First-principles data

Q: What does r2SCAN meta-GGA give for Sc4NiC2 (Cmcm)?
A: The nickel site moment is -0.05 Bohr magnetons.

Q: What does r2SCAN meta-GGA give for CrAl5 (P6322)?
A: The average volume of chromium atoms by Bader partitioning is 15.6 Å³ and the average volume of aluminum atoms by Bader partitioning is 14.8 Å³.

Q: What does r2SCAN meta-GGA give for Sr2RhCuAl4 (Amm2)?
A: The absorptive part of the interband relative permittivity at 3 eV is 11 and the absorptive part of the interband relative permittivity at 5 eV is 5.0.

Q: What does r2SCAN meta-GGA give for Zn12Bi (I4/mmm)?
A: The ⟨q_Bader⟩(Zn) is -0.02 e and the ⟨q_Bader⟩(Bi) is 0.29 e.

Q: What does r2SCAN+U+rVV10 give for C8H16CoO12 (P-1)?
A: The average volume of cobalt atoms by Bader partitioning is 9.4 Å³, the average volume of hydrogen atoms by Bader partitioning is 2.4 Å³, the average volume of carbon atoms by Bader partitioning is 7.6 Å³ and the average volume of oxygen atoms by Bader partitioning is 17.0 Å³.

Q: What does r2SCAN meta-GGA give for Y2ZrNbN4 (P2/m)?
A: The N 2p PDOS per atom integrated over occupied states is 4.1 and the normalized first moment of the occupied N 2p projected density of states about EF is -4.65 eV.

Task: estimate the HSE06 hybrid DFT result for BiMn2Cl8 (P-1).
Answer: calculated minimum vertical gap between the valence and conduction bands 0.44 eV and calculated band gap with SOC 0.43 eV

Q: What does r2SCAN+rVV10 give for Li2SeBr6 (P-31m)?
A: The electron mass m* in the basal (ab) plane is 1.2 m₀ and the electron effective mass along c is 0.80 m₀.

Q: What does r2SCAN meta-GGA give for TiNi9Ge2 (P4/mmm)?
A: The C11 is 297 GPa, the C12 is 174 GPa, the C13 is 174 GPa, the C33 is 292 GPa, the C44 is 129 GPa and the C66 is 126 GPa.

Task: estimate the r2SCAN meta-GGA result for CsNb4Cl11 (Pmma).
Answer: shear modulus 13.3 GPa, Young's modulus (Y) 33.2 GPa, Poisson's ratio 0.25, calculated density 3.79 g/cm3, incompressibility K 16.4 GPa and Ranganathan–Ostoja-Starzewski anisotropy index 4.6

Q: What does r2SCAN meta-GGA give for LaIrP (I4_1md)?
A: The spectral position of the reflectivity minimum is 690 nm and the reflectance at the dip is 44 %.

Q: What does r2SCAN meta-GGA give for Ca3NiIn3Ge2 (P-62m)?
A: The nearest-neighbour Ni–In distance is 2.79 angstrom, the nearest-neighbour In–Ge distance is 2.85 angstrom and the nearest-neighbour Ca–Ni distance is 3.03 angstrom.

Task: estimate the r2SCAN meta-GGA result for LaMgAg2In2 (P-3m1).
Answer: real part of the dielectric function at 633 nm 0.01 and imaginary part of the relative permittivity at 633 nm 15

Task: estimate the r2SCAN+rVV10 shifted to the HSE06 gap result for MgGa2S4 (R-3m).
Answer: ordinary refractive index at 589 nm 2.38 and refractive index for 589 nm light polarised parallel to the c-axis 2.48

Task: estimate the r2SCAN shifted to the HSE06 gap result for Ag2HgSiSe2S2 (C2).
Answer: calculated E_onset − Eg 0.20 eV, direct absorption edge (α = 10 μm⁻¹) 2.53 eV, 589 nm absorption coefficient due to k-conserving transitions 5.0 per μm and ideal solar conversion efficiency of a 0.5 micron thick PV cell without phonon-assisted absorption 26.1 %

Q: What does r2SCAN+U give for Tl2ZnPu3O12 (P-1)?
A: The μ_0M_s is 0.075 T.